| Formula | Case | Theory | Remark | Transition level above valence band of Si (0/-1) [eV] |
|---|---|---|---|---|
| Si(001)/SiO2 interface, model 3 | Si dangling bond (backed by three Si, a model of the Pb1 centre) near the interface, 1.1 angstroms inside the silicon from interface 1 | TASK | one site in one model; the same calculation in HSE06 failed its lab check | 0.89 |